Computed values

In2GaAlS6 in P-6m2 was studied in DFT (r2SCAN), where its elastic constant C13 equals 49.37 GPa, its elastic constant C33 equals 154.5 GPa, its elastic constant C44 equals 44.47 GPa, its Poisson's ratio (Hill average) equals 0.324, its longitudinal speed of sound in a polycrystal equals 5.633 km/s and its transverse speed of sound in a polycrystal equals 2.873 km/s.
rhombohedral Li3SI in R3 was studied in PBE+D3(BJ), where its elastic constant C13 equals 20.55 GPa, its elastic constant C33 equals 56.45 GPa, its elastic constant C44 equals 9.14 GPa, its Poisson's ratio (Hill average) equals 0.300, its longitudinal speed of sound in a polycrystal equals 4.076 km/s and its transverse speed of sound in a polycrystal equals 2.177 km/s.
trigonal YGa2N3 in P-3m1 was studied in DFT (PBE), where its elastic constant C13 equals 81.64 GPa, its elastic constant C33 equals 368.9 GPa, its elastic constant C44 equals 73.67 GPa, its Poisson's ratio (Hill average) equals 0.320, its longitudinal speed of sound in a polycrystal equals 6.443 km/s and its transverse speed of sound in a polycrystal equals 3.313 km/s.
Within DFT (r2SCAN), tetragonal HfTaB2 in P4/mmm is found to have an elastic constant C13 of 84.70 GPa, an elastic constant C33 of 492.0 GPa, an elastic constant C44 of 107.6 GPa, a Poisson's ratio (Hill average) of 0.242, a longitudinal speed of sound in a polycrystal of 5.723 km/s and a transverse speed of sound in a polycrystal of 3.338 km/s.